Computed values

We ran r²SCAN on TaTi3N4 [R-3m] and found that its shear modulus is 184 GPa and its Young's modulus is 459 GPa.
When PbTl3Hf8C4 [Pmm2] is calculated with r²SCAN, the shear modulus is 94 GPa and the Young's modulus is 229 GPa.
We ran r²SCAN on Sc4SeS4 [C2/m] and found that its shear modulus is 49 GPa and its Young's modulus is 120 GPa.
We ran r²SCAN+rVV10 on TaCuRb2Te4 [Fddd] and found that its shear modulus is 5.9 GPa and its Young's modulus is 16 GPa.
When ZnSiSb2 [I-42d] is calculated with r²SCAN, the shear modulus is 35 GPa and the Young's modulus is 87 GPa.
We ran r²SCAN on Ni4NaO5 [R-3m] and found that its shear modulus is 83 GPa and its Young's modulus is 214 GPa.
When In5As3Se3 [Pmm2] is calculated with r²SCAN+rVV10, the shear modulus is 17 GPa and the Young's modulus is 45 GPa.
When Be2Ge [Fm-3m] is calculated with r²SCAN, the shear modulus is 67 GPa and the Young's modulus is 164 GPa.